{"formula": "rutile TiO2", "case": "(100) plane strained biaxially by +1.5%, remaining dimensions unchanged", "xc": "DFT-LDA", "energy relative to the unstrained cell [meV/atom]": 8.165, "mean in-plane stress, positive in tension [GPa]": 8.456}
{"formula": "MoGeSi", "sg": "I4mm", "case": "+2.4% equibiaxial strain in (001)", "xc": "DFT (PBEsol)", "remark": "doubtful: the average over energy may be far from the value at the Fermi level itself, and can even change the other way", "density of states within about 0.2 eV of the Fermi level [states/eV per atom]": 0.111}
{"formula": "CoFeGeSi", "sg": "P21", "case": "+1.5% equibiaxial strain in (001)", "xc": "DFT (PBE)", "longest distance from Si to its first shell of neighbours [Å]": 2.877, "strain normal to the (001) plane [%]": -1.196}
{"formula": "SrZrO3", "sg": "Cmcm", "case": "-1.5% biaxial strain in the (001) plane", "xc": "CHGNet 0.3.0 (machine-learned potential)", "energy relative to the unstrained cell [meV/atom]": 4.639, "mean in-plane stress, positive in tension [GPa]": -3.440}
{"formula": "Cd2TeSe", "sg": "P4mm", "xc": "rVV10", "volume [Å³/atom]": 28}
{"formula": "NbFePb2O6", "sg": "Pmm2", "case": "FM spin arrangement", "experiment": "PbFe0.5Nb0.5O3 (alloy, rhombohedral perovskite, R3): ordered moment 0.8 μB (polycrystal, for Fe, 77 K, neutron diffraction)", "xc": "RPBE", "largest spin moment on one atom [μB]": 3.620}
{"formula": "WSSe", "case": "sheet, -2% biaxial strain in its plane", "xc": "DFT (PBEsol)", "calculated smallest direct gap [eV]": 2.139}
{"formula": "Al2ScYO6", "sg": "P-3m1", "case": "-2.4% equibiaxial strain in (10-10)", "xc": "HSE06 hybrid DFT", "calculated smallest direct gap [eV]": 6.134}
{"formula": "SnPbPd5", "sg": "R3m", "xc": "DFT (PBEsol)", "density of states within about 0.2 eV of the Fermi level [states/eV per atom]": 0.556}
{"formula": "InB5N6", "sg": "P-6m2", "xc": "PBE+D3(BJ)", "volume [Å³/atom]": 11}
{"formula": "AlIn2YN4", "sg": "I4/mmm", "xc": "r2SCAN meta-GGA", "remark": "doubtful: it includes the strain energy of another functional's geometry", "formation energy [eV/atom]": -0.7}
{"formula": "GeSi11", "sg": "Cm", "case": "-0.8% biaxial strain in the (001) plane", "xc": "DFT (PBEsol)", "calculated smallest direct gap [eV]": 0.570}